DFT results

* BaPdAu11 [C2/m]: r2SCAN ħω_p 4.71 eV, √⟨v_F²⟩ 7.86 ×10⁵ m/s, bulk resistivity × electron mean free path 18.4 ×10⁻¹⁶ Ω m², lowest plasma frequency ωp 3.74 eV, maximum plasma frequency 5.19 eV, product of resistivity and electron mean free path along the most favourable axis 15.9 ×10⁻¹⁶ Ω m²